Task: estimate the DFT-HSE06 result for O on C's site next to a vacancy of C in 4H-SiC in P63mc (4H polytype, charge -1, spin 1/2, on the hexagonal site of C and the quasi-cubic site of C, about Cs symmetry, nucleus: Si with 2 C at 2.19 to 2.20 Å and 3 Si at 2.30 to 2.42 Å, with the most spin) (remark: the isotropic part lacks core polarization).
Answer: smallest-magnitude principal value of the ²⁹Si hyperfine tensor -756 MHz, middle principal silicon-29 HFC value by magnitude -763 MHz and ²⁹Si principal hyperfine coupling constant of largest magnitude -782 MHz

Q: What does DFT-HSE06 give for Fe at an interstitial site complexed with a substitutional Ga dopant in diamond cubic elemental silicon (charge +1, spin 2, about Cs symmetry, nucleus: Si with 3 Si at 2.35 to 2.40 Å, 1 Ga at 2.49 Å and 1 Fe at 2.62 Å, 2.62 Å from the atom with the most spin, mean of 2 alike) (remark: the isotropic part lacks core polarization)?
A: The smallest-magnitude principal value of the ²⁹Si hyperfine tensor is -6.14 MHz, the middle principal silicon-29 HFC value by magnitude is -6.95 MHz and the ²⁹Si principal hyperfine coupling constant of largest magnitude is -15.7 MHz.

Q: What does DFT-HSE06 give for substitutional Fe on the Si site in β-trisilicon tetranitride (charge 0, spin 2, about Cs symmetry, nucleus: Si with 4 N at 1.73 to 1.74 Å, 3.02 Å from the atom with the most spin) (remark: the ground state is unsure; the isotropic part lacks core polarization)?
A: The smallest-magnitude principal value of the ²⁹Si hyperfine tensor is -1.91 MHz, the middle principal silicon-29 HFC value by magnitude is -2.27 MHz and the ²⁹Si principal hyperfine coupling constant of largest magnitude is -4.15 MHz.

Q: What does DFT-HSE06 give for F on O's site next to a vacancy of N in Si2N2O in Cmc21 (charge +1, spin 1/2, about C1 symmetry, nucleus: Si with 1 O at 1.61 Å and 2 N at 1.70 to 1.73 Å, with the most spin) (remark: this charge is never the stable one; the isotropic part lacks core polarization)?
A: The smallest-magnitude principal value of the ²⁹Si hyperfine tensor is -324 MHz, the middle principal silicon-29 HFC value by magnitude is -325 MHz and the ²⁹Si principal hyperfine coupling constant of largest magnitude is -411 MHz.